MgO6Zn5 [P-4m2, no. 115], neutral oxygen interstitial (O_i), 48-atom supercell, referenced to the pure elements | DFT-PBEsol | E_f 1.73 eV
O4ScVZn [Imma, no. 74], neutral scandium vacancy (Vac_Sc), 28-atom supercell, referenced to the pure elements | DFT-PBEsol | E_f 5.45 eV
Al2Mg3Pd4 [P-3m1, no. 164], neutral aluminum on the palladium site (Al_Pd) (8-fold site), 36-atom supercell, referenced to the pure elements | DFT-HSE06 (remark: doubtful: it includes the strain energy of another functional's geometry) | E_f 1.69 eV
OZr2 [P312, no. 149], neutral zirconium vacancy (V_Zr) (site 1 of 2), 36-atom supercell, Zr-rich conditions | DFT-PBEsol | E_f 2.55 eV
Al3As2InP2 [P1, no. 1], neutral aluminum vacancy (V_Al) (site 1 of 3), 32-atom supercell, referenced to the pure elements | SevenNet-l3i5 (machine-learned potential) (remark: doubtful) | E_f 2.65 eV
Al3Mo2Zn9 [P-3m1, no. 164], neutral molybdenum vacancy (V_Mo), 42-atom supercell, referenced to the pure elements | DFT-PBEsol | E_f 2.86 eV
Nb6Si5 [C2/c], neutral Si vacancy (next to 8 Nb and 2 Si), 44-atom cell, Si-rich | DFT-HSE06 (remark: doubtful: it includes the strain energy of another functional's geometry) | E_f 2.97 eV
GaAl2N3 [I-4m2], neutral N vacancy (next to 2 Al and 2 Ga), 54-atom cell, from the pure elements | DFT-r2SCAN | E_f 5.26 eV
Ca2Zn3Ga4Al [P-4m2], neutral Zn vacancy (5-fold site), 40-atom cell, from the pure elements | DFT-HSE06 (remark: doubtful: it includes the strain energy of another functional's geometry) | E_f 0.98 eV
Cu6LaSi2 [P4/mmm, no. 123], neutral copper vacancy (V_Cu) (8-fold site), 36-atom supercell, referenced to the pure elements | DFT-r2SCAN | E_f 0.77 eV
Pb6Se3Sn2Te5 [Amm2, no. 38], neutral tellurium vacancy (V_Te) (site 4 of 4), 32-atom supercell, referenced to the pure elements | DFT-HSE06 (remark: doubtful: it includes the strain energy of another functional's geometry) | E_f 2.20 eV
Ge3Ir4SiY2 [P-4m2, no. 115], neutral silicon vacancy (V_Si), 40-atom supercell, referenced to the pure elements | DFT-PBEsol | E_f 2.47 eV
Pt4Th3 [R-3, no. 148], neutral platinum vacancy (V_Pt) (site 2 of 3), 28-atom supercell, Th-rich conditions | DFT-r2SCAN | E_f -0.51 eV
BaO24Sr7Ti8 [Pm-3m, no. 221], neutral oxygen vacancy (V_O) (site 2 of 2), 40-atom supercell, referenced to the pure elements | DFT-PBEsol (remark: doubtful: the cells may be in different spin or electronic states, so their differences needn't come from the stated change) | E_f 5.31 eV
NaPSe3 [P-1, no. 2], neutral selenium vacancy (V_Se) (site 2 of 3), 30-atom supercell, referenced to the pure elements | AM05 (remark: doubtful: it includes the strain energy of another functional's geometry) | E_f 0.52 eV
Al2As2GaSb [Imm2, no. 44], neutral aluminum on the antimony site (Al_Sb), 30-atom supercell, referenced to the pure elements | DFT-r2SCAN | E_f 2.56 eV